{"formula": "Sr3Lu4O9", "sg": "R3", "xc": "r²SCAN + SOC", "energy separation of the spin-split valence bands [meV]": 0.00, "spin splitting ΔCB [meV]": 0.00}
{"formula": "FrOH·H2O", "sg": "Amm2", "xc": "r²SCAN + SOC", "energy separation of the spin-split valence bands [meV]": 0.00, "spin splitting ΔCB [meV]": 1, "conduction-band spin-splitting coefficient α [eV Å]": 0.10}
{"formula": "MoO3", "sg": "R3c", "xc": "r²SCAN + SOC", "energy separation of the spin-split valence bands [meV]": 0.00, "spin splitting ΔCB [meV]": 130}
{"formula": "Ag1 Li5 S3", "sg": "C2/c, no. 15", "xc": "r²SCAN + SOC", "energy separation of the spin-split valence bands [meV]": 0.00, "α (VB spin splitting) [eV Å]": 0.00, "spin splitting ΔCB [meV]": 0.00, "conduction-band spin-splitting coefficient α [eV Å]": 0.00}
{"formula": "Y2(CO3)2(C2O4)·2H2O", "sg": "Cmcm", "xc": "r²SCAN + SOC", "energy separation of the spin-split valence bands [meV]": 0.00, "α (VB spin splitting) [eV Å]": 0.00, "spin splitting ΔCB [meV]": 0.00, "conduction-band spin-splitting coefficient α [eV Å]": 0.00}
{"formula": "Cl8 Cs4 K3 Na1", "sg": "R3̄m, no. 166", "xc": "r²SCAN + SOC", "energy separation of the spin-split valence bands [meV]": 0.00, "α (VB spin splitting) [eV Å]": 0.00, "spin splitting ΔCB [meV]": 0.00, "conduction-band spin-splitting coefficient α [eV Å]": 0.00}
{"formula": "C4 N4 Pt1 Zn1", "sg": "P4₂/mcm, no. 132", "xc": "r²SCAN + SOC", "energy separation of the spin-split valence bands [meV]": 0.00, "α (VB spin splitting) [eV Å]": 0.00, "spin splitting ΔCB [meV]": 0.00, "conduction-band spin-splitting coefficient α [eV Å]": 0.00}
{"formula": "Ba1 Bi1 Cl6 Li1", "sg": "P312, no. 149", "xc": "r²SCAN + SOC", "energy separation of the spin-split valence bands [meV]": 11, "spin splitting ΔCB [meV]": 270}
{"formula": "Rb1 S3 Te1", "sg": "P1̄, no. 2", "xc": "r²SCAN + SOC", "energy separation of the spin-split valence bands [meV]": 0.00, "α (VB spin splitting) [eV Å]": 0.00, "spin splitting ΔCB [meV]": 0.00, "conduction-band spin-splitting coefficient α [eV Å]": 0.00}
{"formula": "Ga2S3", "sg": "R-3m", "xc": "r²SCAN + SOC", "energy separation of the spin-split valence bands [meV]": 0.00, "α (VB spin splitting) [eV Å]": 0.00, "spin splitting ΔCB [meV]": 0.00, "conduction-band spin-splitting coefficient α [eV Å]": 0.00}
{"formula": "F2 O1 Tl4", "sg": "I4̄2m, no. 121", "xc": "r²SCAN + SOC", "energy separation of the spin-split valence bands [meV]": 6, "spin splitting ΔCB [meV]": 5}
{"formula": "Cl1 Na1 O2", "sg": "C2/c, no. 15", "xc": "r²SCAN + SOC", "energy separation of the spin-split valence bands [meV]": 0.00, "α (VB spin splitting) [eV Å]": 0.00, "spin splitting ΔCB [meV]": 0.00, "conduction-band spin-splitting coefficient α [eV Å]": 0.00}
{"formula": "Br6 Cs2 Ge1 Sr1", "sg": "Fm3̄m, no. 225", "xc": "r²SCAN + SOC", "energy separation of the spin-split valence bands [meV]": 0.00, "α (VB spin splitting) [eV Å]": 0.00, "spin splitting ΔCB [meV]": 0.00, "conduction-band spin-splitting coefficient α [eV Å]": 0.00}
{"formula": "O4 Pb1 Zr1", "sg": "I4₁/a, no. 88", "xc": "r²SCAN + SOC", "energy separation of the spin-split valence bands [meV]": 0.00, "α (VB spin splitting) [eV Å]": 0.00, "spin splitting ΔCB [meV]": 0.00, "conduction-band spin-splitting coefficient α [eV Å]": 0.00}
{"formula": "BaBOF3", "sg": "P21/c", "xc": "r²SCAN + SOC", "energy separation of the spin-split valence bands [meV]": 0.00, "α (VB spin splitting) [eV Å]": 0.00, "spin splitting ΔCB [meV]": 0.00, "conduction-band spin-splitting coefficient α [eV Å]": 0.00}
{"formula": "O5 Sc2 Sr2", "sg": "C2/m, no. 12", "xc": "r²SCAN + SOC", "energy separation of the spin-split valence bands [meV]": 0.00, "α (VB spin splitting) [eV Å]": 0.00, "spin splitting ΔCB [meV]": 0.00, "conduction-band spin-splitting coefficient α [eV Å]": 0.00}
{"formula": "Cl4 Cu2 Li1 Rb1", "sg": "I222, no. 23", "xc": "r²SCAN + SOC", "energy separation of the spin-split valence bands [meV]": 1, "α (VB spin splitting) [eV Å]": 0.05, "spin splitting ΔCB [meV]": 0.00}
{"formula": "SrIn2P2", "sg": "P21/m", "xc": "r²SCAN + SOC", "energy separation of the spin-split valence bands [meV]": 0.00, "α (VB spin splitting) [eV Å]": 0.00, "spin splitting ΔCB [meV]": 0.00, "conduction-band spin-splitting coefficient α [eV Å]": 0.00}
{"formula": "C₁₂H₁₆N₄O₆S", "sg": "P2₁, no. 4", "xc": "r²SCAN + SOC", "energy separation of the spin-split valence bands [meV]": 0.00, "spin splitting ΔCB [meV]": 0.00}
{"formula": "C₁₃H₉CdN₅S₅", "sg": "P1̄, no. 2", "xc": "r²SCAN + SOC", "energy separation of the spin-split valence bands [meV]": 0.00, "α (VB spin splitting) [eV Å]": 0.00, "spin splitting ΔCB [meV]": 0.00, "conduction-band spin-splitting coefficient α [eV Å]": 0.00}
{"formula": "Ba6 Br2 Cl1 P3", "sg": "P3̄m1, no. 164", "xc": "r²SCAN + SOC", "energy separation of the spin-split valence bands [meV]": 0.00, "α (VB spin splitting) [eV Å]": 0.00, "spin splitting ΔCB [meV]": 0.00, "conduction-band spin-splitting coefficient α [eV Å]": 0.00}
{"formula": "Br10 Mg3 Rb4", "sg": "I4/mmm, no. 139", "xc": "r²SCAN + SOC", "energy separation of the spin-split valence bands [meV]": 0.00, "α (VB spin splitting) [eV Å]": 0.00, "spin splitting ΔCB [meV]": 0.00, "conduction-band spin-splitting coefficient α [eV Å]": 0.00}
{"formula": "Ba2 Ca1 O4 Sr1", "sg": "P2/m, no. 10", "xc": "r²SCAN + SOC", "energy separation of the spin-split valence bands [meV]": 0.00, "α (VB spin splitting) [eV Å]": 0.00, "spin splitting ΔCB [meV]": 0.00, "conduction-band spin-splitting coefficient α [eV Å]": 0.00}
{"formula": "K2SiS3", "sg": "C2/m", "xc": "r²SCAN + SOC", "energy separation of the spin-split valence bands [meV]": 0.00, "α (VB spin splitting) [eV Å]": 0.00, "spin splitting ΔCB [meV]": 0.00, "conduction-band spin-splitting coefficient α [eV Å]": 0.00}